- Nb3GaN [Cmcm]: r²SCAN unscreened plasma energy of the conduction electrons 3.75 eV, lowest bare plasma energy over all polarisations 3.11 eV, lowest bulk plasmon energy 20.04 eV, solar-weighted absorptance of an optically thick sample 42 %, T_lum (film thickness 10 nm) 18 %, bandwidth of hyperbolic dispersion 0.00 eV
- PtZr₂N [Cmcm]: r²SCAN unscreened plasma energy of the conduction electrons 4.19 eV, lowest bare plasma energy over all polarisations 3.02 eV, lowest bulk plasmon energy 13.77 eV, solar-weighted absorptance of an optically thick sample 44 %, T_lum (film thickness 10 nm) 23 %, bandwidth of hyperbolic dispersion 0.00 eV
- GaNiTm [Pnma]: r²SCAN unscreened plasma energy of the conduction electrons 3.73 eV, lowest bare plasma energy over all polarisations 2.95 eV, lowest bulk plasmon energy 14.54 eV, localised surface plasmon Q factor (−ε_1/ε_2) for 633 nm light 0.17, solar-weighted absorptance of an optically thick sample 40 %, T_lum (film thickness 10 nm) 27 %
- HfPtCuAl [F-43m]: r²SCAN unscreened plasma energy of the conduction electrons 3.30 eV, lowest bulk plasmon energy 15.64 eV, interband transition threshold 0.81 eV, localised surface plasmon Q factor (−ε_1/ε_2) for 633 nm light 0.22, solar-weighted absorptance of an optically thick sample 49 %, T_lum (film thickness 10 nm) 34 %
- Zn₂Au₁₀Ca [Fmmm]: r²SCAN unscreened plasma energy of the conduction electrons 5.39 eV, lowest bare plasma energy over all polarisations 5.10 eV, localised surface plasmon Q factor (−ε_1/ε_2) for 633 nm light 1.4, solar-weighted absorptance of an optically thick sample 26 %, T_lum (film thickness 10 nm) 36 %, bandwidth of hyperbolic dispersion 0.00 eV
- LaCaSr₂O₄ [P2/m]: r²SCAN unscreened plasma energy of the conduction electrons 3.73 eV, lowest bare plasma energy over all polarisations 3.49 eV, lowest bulk plasmon energy 1.93 eV, interband transition threshold 0.68 eV, photon-energy span of the clear window above the plasmon 3.08 eV, solar-weighted absorptance of an optically thick sample 55 %
- AlInAg₂ [P4/mmm]: r²SCAN unscreened plasma energy of the conduction electrons 8.40 eV, lowest bare plasma energy over all polarisations 7.31 eV, lowest bulk plasmon energy 10.61 eV, localised surface plasmon Q factor (−ε_1/ε_2) for 633 nm light 1.2, solar-weighted absorptance of an optically thick sample 19 %, T_lum (film thickness 10 nm) 23 %
- GaInPt₆ [P4/mmm]: r²SCAN unscreened plasma energy of the conduction electrons 4.41 eV, lowest bare plasma energy over all polarisations 4.23 eV, lowest bulk plasmon energy 21.27 eV, solar-weighted absorptance of an optically thick sample 40 %, T_lum (film thickness 10 nm) 10 %, bandwidth of hyperbolic dispersion 0.00 eV